Calculated properties

Q: What does r²SCAN molecular dynamics give for one impact of a neutral 75 eV Ar atom on clean (100) surface of silicon with buckled dimers in a p(2×2) arrangement (incident along the normal, aimed at a point 0.1 Å from the middle of the widest gap between the top atoms, on a line that passes 2.00 Å from Si 1.4 Å below the top and 0.10 Å from Si 2.7 Å below the top, slab at 0 K, depths below the host's highest atom, negative above it) (remark: one trajectory, not a mean)?
A: The lattice kinetic energy of the slab at time 22.2 fs is 22.07 eV, the lattice kinetic energy of the slab at time 23.1 fs is 34.27 eV, the lattice kinetic energy of the slab at time 141.1 fs is 4.37 eV, the lattice kinetic energy of the slab at time 290.4 fs is 3.54 eV, the lattice kinetic energy of the slab at time 494.4 fs is 3.24 eV and the lattice kinetic energy of the slab at time 623.4 fs is 2.75 eV.